Crystal	Space group	Case	Functional	Remark	Result
MgZrS2	P4/mmm	-	r2SCAN	-	energy width ΔE of the transparent range above the lowest plasmon resonance 0.00 eV; energy width of the hyperbolic regime 0.43 eV; chroma in the L*a*b* color space 24; color coordinate L* 76; a* 3; b* value 24
MgHfBi	P4/nmm	-	PBEsol	-	electron-phonon-coupling-weighted log-average phonon energy 11.1 meV; λ × mean-squared phonon energy 23 meV²
Mg2PdIn2	P4/mmm	-	r2SCAN+rVV10, from the optical spectrum	-	Drude plasma frequency 6.43 eV
monoclinic SrAl2O4	-	-	r2SCAN	-	maximum electromechanical coupling coefficient k_t² 7.3 %; highest longitudinal piezoelectric charge constant 8.6 pC/N; piezoelectric coefficient e_33 along the direction of its maximum 0.94 C/m2; maximum effective transverse piezoelectric coefficient e31,f 0.53 C/m2; maximum longitudinal piezoelectric voltage coefficient 99.5 mV m/N; highest thin-film figure of merit for energy harvesting (e31,f²/ε) 3.4 GPa
KCuHfS3	Cmcm	gap: HSE06, wavelength: 589, thickness: 500	r2SCAN with independent particles and HSE06's gap, where absorption reaches 1 per μm	by direct transitions alone, 0.07 eV above the indirect gap	E(α = 1 μm⁻¹) 1.71 eV
PtGeS	Pmn21	-	r2SCAN	-	optical permittivity ε_opt 15.89; frequency of the lowest-lying optical mode 98 cm⁻¹; highest optical phonon frequency for q → 0 including the nonanalytic term 363 cm⁻¹; largest principal refractive index 4.08; mean Born dynamical charge on Pt -1.98 e
BaRhH2	P4/mmm	-	r2SCAN	-	ρ_el-ph (T = 300 K, lowest-resistivity direction) 4.22 μΩ cm; ratio of the resistivity along the least conductive direction to that along the most conductive 5.42; phonon-limited resistivity at 77 K from the Ziman formula (r2SCAN) 0.82 μΩ cm; temperature coefficient of resistivity (TCR) due to electron-phonon scattering at 300 K, calculated with r2SCAN 0.59 % per K; τ_Drude (300 K, r2SCAN) 33.3 fs; ħω_p (r²SCAN) 5.03 eV
Mg3N	P63/mmc	-	r2SCAN	-	volume 16.9 Å^3/atom
ZrBrCl	P-3m1	-	r2SCAN+rVV10	-	ρ 4.94 g/cc; signed distance to the hull of all other phases (positive above) 10 meV per atom; atomization energy per atom 4.69 eV per atom
Nb2NClF6	Pma2	-	HSE06	-	theoretical E_g 2.64 eV
PbAl2I2Br6	C2/m	-	rev-vdW-DF2	-	volume 36.3 Å^3/atom
MgBeS2	I-42d	-	r2SCAN	-	theoretical E_g 3.66 eV
BaBeGeO4	Cm	-	r2SCAN	-	enthalpy of formation -2.62 eV per atom
RbCdF3	Cmmm	-	r2SCAN	-	enthalpy of formation -2.68 eV per atom
W2B2Se5S	P3m1	-	rev-vdW-DF2	-	volume 18.3 Å^3/atom
MoPt2-type VPt2	Immm	-	r2SCAN	-	ρ 16.95 g/cc; N(E_F) 0.65 per eV per atom
Li3SbO3	R3m	-	r2SCAN	-	theoretical smallest valence-to-conduction band separation at the same k-point 3.86 eV
CaRh6Be3B	P-6m2	-	PBE	-	theoretical E_g 0.00 eV
Ti2Mo2SnC3	P3m1	-	PBEsol, quasi-harmonic to first order	-	mean linear thermal expansivity at 300 K calculated with the PBEsol functional 7.4 ppm/°C; PBEsol mean coefficient of linear thermal expansion (CLTE) between 300 and 1000 K 8.8 ppm/°C; thermodynamic Gruneisen parameter γ_th from PBEsol at T = 300 K 1.86
Li2CuP	Cmcm	-	r2SCAN+rVV10	-	net magnetization 0.00 μB/atom
ScCoH3	Pm-3m	-	r2SCAN	-	highest magnetic moment on any atom 0.64 μB; magnetisation μ_0M 0.00 T; absolute value of the spin polarization at E_F 0.0 %; ferromagnetic stabilization energy relative to the lowest competing magnetic order -25 meV per magnetic atom
Hg3AsF6	Immm	-	rev-vdW-DF2	-	enthalpy of formation -1.58 eV per atom
In5P3S2Br2	Imm2	-	r2SCAN+rVV10	-	theoretical E_g 1.42 eV
V2O5	Cc	-	r2SCAN+rVV10	-	net magnetization 0.00 μB/atom